Computed values

Task: estimate the rev-vdW-DF2 result for the reaction Ir(cod)(Cp)* → Ir(cod)* + (Cp)* on Ir(211) precovered with 7.7 NH per nm² (1.82 nm² cell, cod: 1,5-cyclooctadiene) (remark: this method missed its lab check on clean surfaces' barriers; a lower path may have been missed; DFT didn't follow the whole path).
Answer: transition-state energy relative to the gas-phase reactant 0.93 eV

Task: estimate the r²SCAN with HSE06 band edges result for hafnium substituting for indium in ordered In0.5Al0.5P in P-4m2 (chemical potentials referenced to the elemental phases) (remark: not checked against measurements).
Answer: energy of defect formation with the Fermi level at the gap centre -0.19 eV and thermodynamically stable charge state at EF = E_VBM + Eg/2 1 e

Task: estimate the r²SCAN+rVV10 result for substitutional La_Hf defect at the (010) 180° domain wall of Pca2_1 HfO2 (with the tetragonal pattern reversed and the polar layers in register, which is locally Pbca, at +1% biaxial strain across the polar axis, charge -1, defect at (0, 0, 0) of the non-polar parent's cell, one defect per 53 Å² of wall, wall moving with oxygen crossing the cation plane) (remark: not checked against measurements).
Answer: energy barrier for moving the defect-free domain wall over the same wall area 0.860 eV

Q: What does DD-r²SCAN give for Ge on Al's site next to a vacancy of N in wurtzite AlN in P63mc (net spin 0 μB at charge -2 and 1 μB at charge -3)?
A: The (−2/−3) charge transition level above the VBM is 5.17 eV and the (−2/−3) charge transition level below the CBM is 1.48 eV.

Q: What does DFT-HSE06 give for interstitial N in monoclinic ZrO2 in P21/c (net spin 0 μB at charge -1 and 1 μB at charge -2) (remark: a lower electronic state was found; one charge is never the lowest (negative U); one vibration describes it poorly; the host also self-traps holes; from an extrapolated curve; such barriers missed their lab check, and real ones can be far lower)?
A: The Marcus barrier height for hole trapping at the defect with charge -2 is 0.18 eV.

Task: estimate the ωB97X-D3(BJ) result for the transition state of the gas-phase oxidative addition RhH(CO)3 + CH3OH → RhH2(CH3O)(CO)3 (singlet path).
Answer: imaginary-mode wavenumber (magnitude) 1228 cm⁻¹ and overall charge on the first reactant's atoms by Hirshfeld (stockholder) partitioning 0.21 e

Task: estimate the r²SCAN+rVV10 result for charge-compensated Sc-doped Hf0.75Zr0.25O2, space group Pbcn (No. 60), 6.25% cation-site doping, 1.56% of O sites vacant (fully relaxed, single Hf23Zr7Sc2O63 SQS) (remark: not checked against measurements).
Answer: short lattice constant of the pseudocubic cell 4.946 angstrom, second-longest pseudocubic lattice parameter 5.196 angstrom and longest pseudocubic axis 5.656 angstrom

Task: estimate the DFT-HSE06 result for an O vacancy with added H near the interface of amorphous HfO2 on amorphous Al2O3 (0.9 Å into the amorphous Al2O3 from interface 1) (remark: one site in one model; the passivant doesn't stay bonded at the defect; its depth differs with its charge).
Answer: total spin magnetisation in charge state +3 0.00 μ_B, shortest bond distance from the H atom, to a neighbouring O, charge state +3 0.960 angstrom and IAO atomic charge of H for the defect in charge state +3 0.37 e

Q: What does RPBE at r²SCAN's lattice give for a defect pair of carbon substituting for oxygen and silicon substituting for hafnium in ordered Hf0.5Zr0.5O2 in Pc (orthorhombic (polar), (001) planes occupied alternately by Hf and Zr, defect charge +2, O site with CN = 4, C1 local symmetry)?
A: The average distance between the defect C atom and 2 neighboring O atoms is 1.474 angstrom and the average distance between the defect Si atom and 2 neighboring O atoms is 1.743 angstrom.

Q: What does ωB97M-V/SMD//B3LYP-D4 give for the third transition state for cleavage of the Si–Ge bond in the SiGe cluster model SiF3-Ge(SiH3)3 by HF2⁻ in aqueous solution (3 further explicit waters, etchant at 1 mol/L, associative path; at this point: Si-Ge breaks)?
A: The Wiberg bond index of the Si–Ge bond to the leaving group is 0.12, the IAO charge on the central Si atom is 2.05 e and the leaving-germanium IAO charge is -0.58 e.

Q: What does PBE0-D3(BJ) on r²SCAN+rVV10 geometries give for the reaction Si-O + CH3OH → Si-OCH3 + H-O of one molecule with one Si-O bond in porous carbon-doped oxide (SiCOH) with a methyl-to-silicon ratio of 2:3 (Si27C18O45H54 supercell) (r(Si–O) = 1.63 Å, θ(Si–O–Si) = 138°, one bond selected for low E_product, attacked Si CN = 3 (O) + 1 (C), leaving O CN = 2 (Si)) (remark: not checked against measurements; the glass is a bond-switching model)?
A: The reactant complex energy with respect to the isolated molecule and the empty glass is -0.40 eV.

Task: estimate the r²SCAN+rVV10 result for a slab model of the monoclinic ZrO2 (-111) surface (P21/c, free-standing, 6 cation layers) (2 H2O on each face, 2 Y_Zr + 1 V_O per 44 Å² cell, dopants mid-film) (remark: not checked against measurements; sensitive to the arrangement of H; the k-mesh can miss a band edge).
Answer: ionization potential (IP) at the face with the higher vacuum level 6.66 eV, ionisation energy I measured to the lower of the slab's two vacuum levels 6.22 eV, electron affinity of the surface with the higher vacuum level 2.78 eV, electron affinity relative to the lower of the film's two vacuum levels 2.34 eV and computed band gap Eg (counting any surface states) 3.88 eV